Calculated properties

Calculations on monoclinic Na<sub>2</sub>C<sub>6</sub>O<sub>6</sub>S<sub>2</sub>Cl<sub>4</sub>·2H<sub>2</sub>O (P2<sub>1</sub>/c, No. 14) with r2SCAN+rVV10 yield an EFG V<sub>zz</sub> (Na) of 0.56 ×10²¹ V/m², a η<sub>Q</sub>(Na) of 0.38, a magnitude of the Na quadrupole coupling constant of 1.41 MHz, a highest Na NQR frequency of 0.720 MHz, an EFG V<sub>zz</sub> (S) of 1.83 ×10²¹ V/m² and a η<sub>Q</sub>(S) of 0.58.
With r2SCAN+rVV10, we obtain for triclinic C<sub>24</sub>H<sub>26</sub>N<sub>2</sub>O<sub>2</sub>Si<sub>2</sub> (P-1, No. 2) an EFG V<sub>zz</sub> (O) of 14.1 ×10²¹ V/m², a η<sub>Q</sub>(O) of 0.33, a magnitude of the O quadrupole coupling constant of 8.72 MHz and a highest O NQR frequency of 2.56 MHz.
Calculations on Pd8AlSe2 (C2/m) with DFT (r2SCAN) yield an EFG V<sub>zz</sub> (Al) of 1.75 ×10²¹ V/m², a η<sub>Q</sub>(Al) of 0.44, a magnitude of the Al quadrupole coupling constant of 6.21 MHz, a highest Al NQR frequency of 1.80 MHz, an EFG V<sub>zz</sub> (Se) of 4.31 ×10²¹ V/m² and a η<sub>Q</sub>(Se) of 0.62.
Calculations on Ti5WMn6 (Cmmm) with DFT (r2SCAN) yield an EFG V<sub>zz</sub> (W) of -1.08 ×10²¹ V/m² and a η<sub>Q</sub>(W) of 0.42.
Calculations on Zr2FeIr3Si4 (P-4m2) with DFT (r2SCAN) yield an EFG V<sub>zz</sub> (Zr) of 5.03 ×10²¹ V/m², a η<sub>Q</sub>(Zr) of 0.06, a magnitude of the Zr quadrupole coupling constant of 21.4 MHz, a highest Zr NQR frequency of 6.41 MHz, an EFG V<sub>zz</sub> (Fe) of 4.93 ×10²¹ V/m² and a η<sub>Q</sub>(Fe) of 0.17.
With DFT (r2SCAN), we obtain for Ca4PS2Cl (I4/mmm) an EFG V<sub>zz</sub> (Cl) of 0.39 ×10²¹ V/m², a η<sub>Q</sub>(Cl) of 0.00, a magnitude of the Cl quadrupole coupling constant of 0.764 MHz and a highest Cl NQR frequency of 0.382 MHz.
With r2SCAN+rVV10, we obtain for triclinic C<sub>9</sub>H<sub>10</sub>ClCuNO<sub>3</sub>P (P-1, No. 2) an EFG V<sub>zz</sub> (N) of -4.92 ×10²¹ V/m², a η<sub>Q</sub>(N) of 0.02, a magnitude of the N quadrupole coupling constant of 2.43 MHz, a highest N NQR frequency of 1.84 MHz, an EFG V<sub>zz</sub> (Cu) of -4.68 ×10²¹ V/m² and a η<sub>Q</sub>(Cu) of 0.59.
Calculations on Nb3InSn (P21/m) with DFT (r2SCAN) yield an EFG V<sub>zz</sub> (In) of -11.2 ×10²¹ V/m², a η<sub>Q</sub>(In) of 0.38, a magnitude of the In quadrupole coupling constant of 209 MHz, a highest In NQR frequency of 34.4 MHz, an EFG V<sub>zz</sub> (Sn) of -12.7 ×10²¹ V/m² and a η<sub>Q</sub>(Sn) of 0.94.
With DFT (r2SCAN), we obtain for monoclinic LuO(OH) (P2<sub>1</sub>/m, No. 11) an EFG V<sub>zz</sub> (Lu) of -4.51 ×10²¹ V/m², a η<sub>Q</sub>(Lu) of 0.09, a magnitude of the Lu quadrupole coupling constant of 381 MHz, a highest Lu NQR frequency of 81.5 MHz, an EFG V<sub>zz</sub> (H) of 4.48 ×10²¹ V/m² and a η<sub>Q</sub>(H) of 0.00.
Calculations on monoclinic Bi<sub>6</sub>HfO<sub>8</sub>(PO<sub>4</sub>)<sub>2</sub> (C2, No. 5) with DFT (r2SCAN) yield an EFG V<sub>zz</sub> (Hf) of -27.4 ×10²¹ V/m², a η<sub>Q</sub>(Hf) of 0.28, a magnitude of the Hf quadrupole coupling constant of 2233 MHz, a highest Hf NQR frequency of 475 MHz, an EFG V<sub>zz</sub> (P) of -4.44 ×10²¹ V/m² and a η<sub>Q</sub>(P) of 0.63.
With r2SCAN+rVV10, we obtain for Ba2ZnP2 (Ibam) an EFG V<sub>zz</sub> (Ba) of -5.40 ×10²¹ V/m², a η<sub>Q</sub>(Ba) of 0.69, a magnitude of the Ba quadrupole coupling constant of 30.8 MHz, a highest Ba NQR frequency of 16.6 MHz, an EFG V<sub>zz</sub> (Zn) of -0.034 ×10²¹ V/m² and a η<sub>Q</sub>(Zn) of 0.49.
Calculations on tetragonal EuBi<sub>2</sub> (I4<sub>1</sub>/amd, No. 141) with r2SCAN+rVV10 yield an EFG V<sub>zz</sub> (Eu) of -1.32 ×10²¹ V/m², a η<sub>Q</sub>(Eu) of 0.94, a magnitude of the Eu quadrupole coupling constant of 28.7 MHz and a highest Eu NQR frequency of 7.68 MHz.
With DFT (r2SCAN), we obtain for rhombohedral Mg<sub>2</sub>Pd<sub>3</sub>Sn (R-3m, No. 166) an EFG V<sub>zz</sub> (Mg) of -0.40 ×10²¹ V/m², a η<sub>Q</sub>(Mg) of 0.00, a magnitude of the Mg quadrupole coupling constant of 1.93 MHz, a highest Mg NQR frequency of 0.579 MHz, an EFG V<sub>zz</sub> (Pd) of -9.81 ×10²¹ V/m² and a η<sub>Q</sub>(Pd) of 0.61.
Calculations on tetragonal RbLiBeTe<sub>2</sub> (I-4m2, No. 119) with r2SCAN+rVV10 yield an EFG V<sub>zz</sub> (Rb) of -1.42 ×10²¹ V/m², a η<sub>Q</sub>(Rb) of 0.00, a magnitude of the Rb quadrupole coupling constant of 4.58 MHz, a highest Rb NQR frequency of 2.29 MHz, an EFG V<sub>zz</sub> (Li) of -0.032 ×10²¹ V/m² and a η<sub>Q</sub>(Li) of 0.00.
With DFT (r2SCAN), we obtain for orthorhombic La<sub>2</sub>IrZn (Amm2, No. 38) an EFG V<sub>zz</sub> (Zn) of 5.68 ×10²¹ V/m², a η<sub>Q</sub>(Zn) of 0.57, a magnitude of the Zn quadrupole coupling constant of 16.8 MHz and a highest Zn NQR frequency of 4.77 MHz.
With DFT (r2SCAN), we obtain for Cs2LiGaF6 (P-3m1) an EFG V<sub>zz</sub> (F) of 7.93 ×10²¹ V/m² and a η<sub>Q</sub>(F) of 0.25.
With r2SCAN+U, we obtain for kieserite-type CoSO<sub>4</sub>·H<sub>2</sub>O an EFG V<sub>zz</sub> (Co) of -9.06 ×10²¹ V/m², a η<sub>Q</sub>(Co) of 0.93, a magnitude of the Co quadrupole coupling constant of 92.0 MHz, a highest Co NQR frequency of 17.9 MHz, an EFG V<sub>zz</sub> (H) of 3.22 ×10²¹ V/m² and a η<sub>Q</sub>(H) of 0.07.
With DFT (r2SCAN), we obtain for teepleite (Na<sub>2</sub>[B(OH)<sub>4</sub>]Cl) an EFG V<sub>zz</sub> (O) of 12.3 ×10²¹ V/m², a η<sub>Q</sub>(O) of 0.82, a magnitude of the O quadrupole coupling constant of 7.63 MHz, a highest O NQR frequency of 2.08 MHz, an EFG V<sub>zz</sub> (Cl) of 1.14 ×10²¹ V/m² and a η<sub>Q</sub>(Cl) of 0.00.
Calculations on hexagonal La<sub>2</sub>Rh<sub>6</sub>As<sub>3</sub> (P-62m, No. 189) with DFT (r2SCAN) yield an EFG V<sub>zz</sub> (La) of 6.88 ×10²¹ V/m², a η<sub>Q</sub>(La) of 0.00, a magnitude of the La quadrupole coupling constant of 34.3 MHz, a highest La NQR frequency of 7.34 MHz, an EFG V<sub>zz</sub> (As) of -1.66 ×10²¹ V/m² and a η<sub>Q</sub>(As) of 0.51.
With DFT (r2SCAN), we obtain for hexagonal YCuGa (P6<sub>3</sub>/mmc, No. 194) an EFG V<sub>zz</sub> (Y) of -1.69 ×10²¹ V/m², a η<sub>Q</sub>(Y) of 0.00, an EFG V<sub>zz</sub> (Cu) of 6.29 ×10²¹ V/m², a η<sub>Q</sub>(Cu) of 0.00, a magnitude of the Cu quadrupole coupling constant of 33.5 MHz and a highest Cu NQR frequency of 16.7 MHz.
With DFT (r2SCAN), we obtain for tetragonal Sc<sub>2</sub>MoMn (P4mm, No. 99) an EFG V<sub>zz</sub> (Mo) of 7.45 ×10²¹ V/m², a η<sub>Q</sub>(Mo) of 0.00, a magnitude of the Mo quadrupole coupling constant of 3.96 MHz, a highest Mo NQR frequency of 1.19 MHz, an EFG V<sub>zz</sub> (Mn) of -0.98 ×10²¹ V/m² and a η<sub>Q</sub>(Mn) of 0.00.
Calculations on AcBaO2Br (I4mm) with r2SCAN+rVV10 yield an EFG V<sub>zz</sub> (Ba) of 7.14 ×10²¹ V/m², a η<sub>Q</sub>(Ba) of 0.00, a magnitude of the Ba quadrupole coupling constant of 40.7 MHz, a highest Ba NQR frequency of 20.4 MHz, an EFG V<sub>zz</sub> (Ac) of 48.7 ×10²¹ V/m² and a η<sub>Q</sub>(Ac) of 0.00.
With DFT (r2SCAN), we obtain for orthorhombic SrPdAl (Pbcm, No. 57) an EFG V<sub>zz</sub> (Sr) of -7.00 ×10²¹ V/m², a η<sub>Q</sub>(Sr) of 0.20, a magnitude of the Sr quadrupole coupling constant of 51.6 MHz, a highest Sr NQR frequency of 8.58 MHz, an EFG V<sub>zz</sub> (Pd) of 8.93 ×10²¹ V/m² and a η<sub>Q</sub>(Pd) of 0.03.
Calculations on triclinic CuFeF<sub>5</sub> (P-1, No. 2) with r2SCAN+U yield an EFG V<sub>zz</sub> (Cu) of -17.0 ×10²¹ V/m², a η<sub>Q</sub>(Cu) of 0.07, a magnitude of the Cu quadrupole coupling constant of 90.3 MHz, a highest Cu NQR frequency of 45.2 MHz, an EFG V<sub>zz</sub> (Fe) of -1.06 ×10²¹ V/m² and a η<sub>Q</sub>(Fe) of 0.74.